First-principles data

Ni2O(PO4) (Pnma) by HSE → sizes of the largest moments within atomic spheres (Ni) 1.66 μB, sizes of the largest moments within atomic spheres (O) 0.13 μB